Computed values

r2SCAN meta-GGA run on Mg₄Pd₅Al (space group P4/mmm, no. 123) finished: reflectance (450 nm) = 46 %, reflectance (550 nm) = 61 %, reflectance (633 nm) = 71 %, reflectance (650 nm) = 73 %